Simulation summary

Task: estimate the GGA-PBEsol result for In2B4SbAs5 (Cm).
Answer: density of electronic states g(E) within roughly 0.4 eV on either side of the Fermi level 0.286 states/eV per atom

Q: What does HSE give for Sb substituting for Ta (site 3 of 3) in Ta5NbN3 (R3) (1 in 20)?
A: The density of electronic states g(E) within roughly 0.4 eV on either side of the Fermi level is 0.361 states/eV per atom.

Q: What does GGA-PBEsol give for Ca5Ag2Al (Fmmm)?
A: The density of electronic states g(E) within roughly 0.4 eV on either side of the Fermi level is 0.695 states/eV per atom.

Task: estimate the HSE result for Cr on the Ti site (CrTi) in HfTi2N (Cmmm) (1/18 substitution).
Answer: density of electronic states g(E) within roughly 0.4 eV on either side of the Fermi level 0.325 states/eV per atom

Task: estimate the r2SCAN+SOC result for Sn on the Si site (SnSi) in La3PdAl3Si2 (P31m) (1/12 substitution).
Answer: density of electronic states g(E) within roughly 0.4 eV on either side of the Fermi level 0.457 states/eV per atom

Task: estimate the r²SCAN result for a neutral Ge-on-Si antisite (site 7 of 7) in Ti3WGeSi7 (P2) (36-atom cell).
Answer: density of electronic states g(E) within roughly 0.4 eV on either side of the Fermi level 0.290 states/eV per atom

Task: estimate the GGA-PBEsol result for a neutral Pt vacancy (site 1 of 3) in Pt5NiGe4 (Amm2) (30-atom cell).
Answer: density of electronic states g(E) within roughly 0.4 eV on either side of the Fermi level 0.395 states/eV per atom

Task: estimate the OFR2 result for a neutral Pd vacancy (site 1 of 3) in Pd5Cu2Sb (Fmmm) (32-atom cell).
Answer: density of electronic states g(E) within roughly 0.4 eV on either side of the Fermi level 0.560 states/eV per atom

Task: estimate the GGA-PBEsol result for neutral Rh on the Ga site (RhGa) (5-fold site) in Ca2Rh4InGa3 (P-4m2) (supercell of 30 atoms).
Answer: density of electronic states g(E) within roughly 0.4 eV on either side of the Fermi level 0.527 states/eV per atom

Task: estimate the GGA-PBEsol result for Co on the vanadium site (Co_V) in Rb2LiVF6 (Fm-3m) (1/4 substitution) (remark: doubtful: the average over energy may be far from the value at the Fermi level itself, and can even change the other way).
Answer: density of electronic states g(E) within roughly 0.4 eV on either side of the Fermi level 0.420 states/eV per atom and spin polarization around the Fermi energy 49.71 %

Q: What does GGA-PBEsol give for the neutral Ta vacancy (VTa) in Mg5Ta3N8 (R-3m) (supercell of 32 atoms)?
A: The density of electronic states g(E) within roughly 0.4 eV on either side of the Fermi level is 0.304 states/eV per atom.

Q: What does HSE give for Ag substituting for Ni (10-fold site) in CoNi3GeSi3 (Pmm2) (1 in 12)?
A: The density of electronic states g(E) within roughly 0.4 eV on either side of the Fermi level is 0.134 states/eV per atom.

Task: estimate the PBEsol+U result for SrPuO4 (R-3m) (remark: doubtful).
Answer: density of electronic states g(E) within roughly 0.4 eV on either side of the Fermi level 0.253 states/eV per atom and spin polarization around the Fermi energy 93.36 %

Q: What does GGA-PBEsol give for Nb on the Al site (Nb_Al) in A15 V3Al (1/8 substitution)?
A: The density of electronic states g(E) within roughly 0.4 eV on either side of the Fermi level is 1.355 states/eV per atom.

Q: What does LDA give for Nb on the Ta site (NbTa) (next to 3 S and 3 Se) in Hf2Ta2SSe7 (P3m1) (1/6 substitution)?
A: The density of electronic states g(E) within roughly 0.4 eV on either side of the Fermi level is 0.386 states/eV per atom.

Q: What does r2SCAN+SOC give for a neutral Ba vacancy in BaHg2 (Imma) (24-atom cell)?
A: The density of electronic states g(E) within roughly 0.4 eV on either side of the Fermi level is 0.721 states/eV per atom.

Task: estimate the GGA-PBEsol result for Ta substituting for Sc in ScPdNiGa (F-43m) (1 in 8).
Answer: density of electronic states g(E) within roughly 0.4 eV on either side of the Fermi level 0.595 states/eV per atom

Task: estimate the v2-sregTM result for S on the N site (SN) (site 1 of 4) in TiNbW4N6 (Pmm2) (1/12 substitution).
Answer: density of electronic states g(E) within roughly 0.4 eV on either side of the Fermi level 0.436 states/eV per atom

Task: estimate the GGA-PBEsol result for neutral Pd on the La site (PdLa) in La2RuPd (Fm-3m) (supercell of 32 atoms).
Answer: density of electronic states g(E) within roughly 0.4 eV on either side of the Fermi level 0.651 states/eV per atom

Q: What does AM05 give for Mn on the Mg site (MnMg) in MgZr6Al (P4/mmm) (1/4 substitution)?
A: The density of electronic states g(E) within roughly 0.4 eV on either side of the Fermi level is 1.022 states/eV per atom, the spin polarization around the Fermi energy is -1.08 % and the largest on-site spin moment is 3.652 μ_B.

Q: What does HSE03 give for neutral Ta on the Nb site (TaNb) in TaNbSi3C5 (P3m1) (supercell of 40 atoms)?
A: The density of electronic states g(E) within roughly 0.4 eV on either side of the Fermi level is 0.259 states/eV per atom.

Task: estimate the GGA-PBEsol result for Ge2Si3C3 (Pm).
Answer: density of electronic states g(E) within roughly 0.4 eV on either side of the Fermi level 0.166 states/eV per atom

Task: estimate the r²SCAN result for Ag on the Au site (AgAu) (5-fold site) in Ba2Au3Zn4Ge (P-4m2) (6.67% Ag doping).
Answer: density of electronic states g(E) within roughly 0.4 eV on either side of the Fermi level 0.453 states/eV per atom

Task: estimate the GGA-PBEsol result for Ti2V3Fe (R-3m).
Answer: density of electronic states g(E) within roughly 0.4 eV on either side of the Fermi level 1.055 states/eV per atom, modulus of rigidity (Hill average) 64.02 GPa, Young's modulus (Voigt–Reuss–Hill average) 172.3 GPa, C11 259.3 GPa, C12 131.2 GPa and C13 154.9 GPa

Q: What does r²SCAN give for a neutral Al vacancy in La3FeAl3Si2 (P31m) (27-atom cell)?
A: The density of electronic states g(E) within roughly 0.4 eV on either side of the Fermi level is 0.456 states/eV per atom, the spin polarization around the Fermi energy is -5.06 %, the net μ_spin per cell is 6.477 μ_B and the largest on-site spin moment is 2.582 μ_B.

Q: What does WC give for Pt substituting for Pd (next to 4 Hf and 8 Pd) in HfMnPd6 (P4/mmm) (1 in 24)?
A: The density of electronic states g(E) within roughly 0.4 eV on either side of the Fermi level is 0.728 states/eV per atom, the spin polarization around the Fermi energy is 12.45 %, the net μ_spin per cell is 16.81 μ_B and the largest on-site spin moment is 4.011 μ_B.

Task: estimate the r²SCAN result for the neutral Zr vacancy (VZr) (13-fold site) in Zr6RuTe2 (P31m) (supercell of 27 atoms).
Answer: density of electronic states g(E) within roughly 0.4 eV on either side of the Fermi level 0.789 states/eV per atom

Q: What does BEEF-vdW give for Si on the Al site (SiAl) in Ti2Pd9Al (P4/mmm) (1/4 substitution)?
A: The density of electronic states g(E) within roughly 0.4 eV on either side of the Fermi level is 0.381 states/eV per atom.

Task: estimate the r2SCAN+rVV10 result for an isolated sheet of HfTaS2Te2.
Answer: density of electronic states g(E) within roughly 0.4 eV on either side of the Fermi level 0.420 states/eV per atom

Q: What does BEEF-vdW give for Pd substituting for Rh (site 2 of 5) in MoFeRh14 (P4/mmm) (1 in 28)?
A: The density of electronic states g(E) within roughly 0.4 eV on either side of the Fermi level is 1.218 states/eV per atom, the spin polarization around the Fermi energy is 2.50 %, the net μ_spin per cell is 6.902 μ_B and the largest on-site spin moment is 3.001 μ_B.

Task: estimate the rMS-RPBEl result for PdTeI (P42/mmc) (remark: doubtful).
Answer: density of electronic states g(E) within roughly 0.4 eV on either side of the Fermi level 0.361 states/eV per atom

Task: estimate the SOGGA result for La2Pd (R-3m).
Answer: density of electronic states g(E) within roughly 0.4 eV on either side of the Fermi level 1.172 states/eV per atom